First-principles data

r2SCAN meta-GGA run on Rb₂Ir₃NbO₁₂ [#5] finished: O 2p orbital occupancy per atom = 4.8, DOS-weighted average of E − E_F over occupied O 2p states = -3.79 eV
r2SCAN meta-GGA run on Rb2ReO2F4 [Cmc21] finished: distance to the convex hull = 0.0 meV/atom, atomisation energy per atom = 4.58 eV per atom, mass density = 5.12 g cm⁻³, formation energy E_f calculated with spin–orbit coupling (SOC) = -2.546 eV per atom
r2SCAN+rVV10 run on CsRbPtS₂ [#44] finished: Cs 5p orbital occupancy per atom = 5.9, occupied Cs 5p band centre relative to the VBM = -8.99 eV, Rb 4p orbital occupancy per atom = 6.0, occupied Rb 4p band centre relative to the VBM = -11.80 eV, Pt 5d orbital occupancy per atom = 8.7, occupied Pt 5d band centre relative to the VBM = -2.81 eV
r2SCAN+U+rVV10 run on CdVCl₄ [#12] finished: electron mass 11° off the c-axis = 0.42 m_e, electron effective mass m_e* along the b direction = 0.43 m_e, electron eff. mass (11° off the (100) normal) = 0.68 m_e
r2SCAN+rVV10 shifted to the HSE06 gap run on PaOSBr [#160] finished: direct absorption onset at α = 1 μm⁻¹ = 2.81 eV, calculated offset of the absorption onset above the band gap = 0.21 eV, direct absorption onset at α = 10 μm⁻¹ = 2.86 eV, α_dir(589 nm) = 0.00 per μm, η_max of an ideal 0.5 μm thick solar cell (direct transitions only) = 6.3 %
r2SCAN meta-GGA run on TiNb₄S₈ [#194] finished: mass density = 4.71 g cm⁻³
r2SCAN meta-GGA run on Ta₄Fe₃ [#191] finished: volume-normalized absorption cross section of a small nanosphere in water (400–700 nm) = 10 μm²/μm³, volume-normalized absorption cross section of a small nanosphere in water (700–1350 nm) = 3.8 μm²/μm³
r2SCAN meta-GGA run on MnNb₄S₈ [#194] finished: Mn-site V_zz = -2.23 ×10²¹ V/m², Mn-site field-gradient asymmetry parameter = 0.00, size of the Mn NMR quadrupolar coupling C_Q = 17.8 MHz, position of the highest-frequency peak in the manganese NQR spectrum = 5.33 MHz
r2SCAN meta-GGA run on Ba₅Ta₂O₉(O₂) [#15] finished: mean Bader atomic volume of barium = 23.2 Å3, mean Bader atomic volume of tantalum = 9.0 Å3, mean Bader atomic volume of oxygen = 14.4 Å3
r2SCAN meta-GGA run on Ba₂Pd₄Sn₃As [#115] finished: color coordinate L* = 79, colour parameter a* = 3, color parameter b* = 20, C* (CIELAB color) = 20
r2SCAN meta-GGA run on Mg2VRh3 [Cmmm] finished: imaginary dielectric function ε_2 (interband only) at 0.5 eV = 65, imaginary dielectric function ε_2 (interband only) at 0.75 eV = 52, imaginary dielectric function ε_2 (interband only) at 1 eV = 38, imaginary dielectric function ε_2 (interband only) at 1.25 eV = 28, imaginary dielectric function ε_2 (interband only) at 1.5 eV = 29, imaginary dielectric function ε_2 (interband only) at 2 eV = 30
r2SCAN meta-GGA run on NdPtGe₂ [#71] finished: cell volume per atom = 20 Å³ per atom
r2SCAN meta-GGA run on tetragonal Mn₂Sb finished: resistivity–mean free path product along the worst axis = 24.3 ×10⁻¹⁶ Ω m², transport spin polarization P_t = 34 %
r2SCAN+rVV10 run on PbSe₃ [#11] finished: Pb-site V_zz = 7.02 ×10²¹ V/m², Pb-site field-gradient asymmetry parameter = 0.43
r2SCAN meta-GGA run on Co₂NiIr [#119] finished: color coordinate L* = 84, colour parameter a* = 0.00, color parameter b* = 0.00, C* (CIELAB color) = 0.00
r2SCAN meta-GGA run on CaAl2As2 [R-3m] finished: cell volume per atom = 23 Å³ per atom